According to transition-state theory on rev-vdW-DF2//r2SCAN+rVV10, the reaction Ru(cymene)(chd·H)* + H2 → RuH(cymene)* + chd·H2 on a-HfO₂ (6.7 OH nm⁻²) bearing O-Ru(cymene)(chd·H)* from O-H* + Ru(cymene)(chd) → O-Ru(cymene)(chd·H)* (A = 1.19 nm², P = 10 Pa) (remark: not checked against measurements; a lower path may exist; an unconfirmed saddle; one patch of a glass that a learned potential made; with estimated vibrations) has a Arrhenius activation energy of the reaction from the adsorbed state (250 °C) of 1.22 eV, a log10 of the rate constant of the reaction from the adsorbed state in s⁻¹ (250 °C) of 0.8 and a log10 of the reaction probability per collision (250 °C) of -13.9.
According to transition-state theory on HSE06-D3(BJ)//r2SCAN+rVV10, the reaction CCTBA → Co2(CO)5(C6H10)* + CO (CCTBA = dicobalt hexacarbonyl tert-butylacetylene) at a full inhibitor layer of (dimethylamino)trimethylsilane (bound by SiMe3(NMe2) + H* → SiC3H9* + C2H7N; 0.7 per nm²) on methylated a-SiO₂ (SiOCH model) with 2.8 Si-CH₃ and 1.4 OH per nm² (A = 1.45 nm², P = 10 Pa) (remark: not checked against measurements; its electronic state is in doubt; one patch of a glass that a learned potential made; the slab may have a lower form; with estimated vibrations) has a Arrhenius activation energy of the reaction from the adsorbed state (250 °C) of 2.24 eV, a log10 of the rate constant of the reaction from the adsorbed state in s⁻¹ (250 °C) of -10.2, a log10 of the reverse rate constant in s⁻¹ (250 °C) of 3.2 and a log10 of the reaction probability per collision (250 °C) of -22.1.
According to transition-state theory on rev-vdW-DF2//r2SCAN+rVV10, the reaction C8H17S* → C8H16 + SH* at a full inhibitor layer of 1-octanethiol (bound by OctSH → C8H17S* + ½ H2; 5.7 per nm²) on Ru(0001) (clean surface) (in-plane cell area 1.57 nm²) (remark: r2SCAN+rVV10 missed its lab check on layers' densities and losses; with estimated vibrations) has a Arrhenius activation energy of the forward reaction (250 °C) of 1.45 eV, a log10 of the rate constant of the forward reaction in s⁻¹ (250 °C) of -0.7, a log10 of the reverse rate constant in s⁻¹ (250 °C) of 10.1, a Arrhenius activation energy of desorption of the gaseous product (250 °C) of 1.06 eV and a log10 of the rate constant of desorption of the gaseous product in s⁻¹ (250 °C) of 8.1.
At the r2SCAN+rVV10 level, tricarbonyl(trimethylenemethane)ruthenium adsorbed on 0.50 ML O/W(110) in the (2×1) phase (3-fold hollow sites) (in-plane cell area 1.13 nm²) (remark: not checked against measurements; a bond of the adsorbed molecule is much longer than in the gas; a lower, reacted state exists) shows a molecular adsorption energy (negative if bound) of -1.16 eV.
At the transition-state theory on r2SCAN+rVV10 level, the reaction [C6H5N]H* + AlEt3 → [C6H5N]AlEt2* + C2H6 (AlEt3 = triethylaluminium) at a full inhibitor layer of aniline (bound by aniline → C6H6N* + ½ H2; 5.4 per nm²) on Cu(111) (clean surface) (A = 1.48 nm², P = 10 Pa) (remark: not checked against measurements; a lower path may exist; from a constrained structure, not a true saddle; the final products' energy is unknown; with estimated vibrations) shows a log10 of the net rate per site in s⁻¹, ignoring competing reactions (150 °C) of -54.6, a log10 of the net rate per site in s⁻¹, ignoring competing reactions (250 °C) of -44.5 and a log10 of the net rate per site in s⁻¹, ignoring competing reactions (350 °C) of -37.6.
At the r2SCAN+rVV10 level, the reaction [C4H9S]* + Ru(acac)2(CO)2 → [C4H9S]Ru(acac)2(CO)* + CO (Ru(acac)2(CO)2 = bis(acetylacetonato)dicarbonylruthenium) at a full inhibitor layer of butanethiol (bound by BuSH → C4H9S* + ½ H2; 5.6 per nm²), less one molecule per cell, on bare TiN(100) (1.78 nm² cell) (remark: not checked against measurements; a higher saddle may lie on the way; a structure isn't fully relaxed; from a constrained structure, not a true saddle; the products lie above the transition state; the reference layer relaxed to a lower form) shows a transition-state energy (relative to the separated reactants) of 2.66 eV.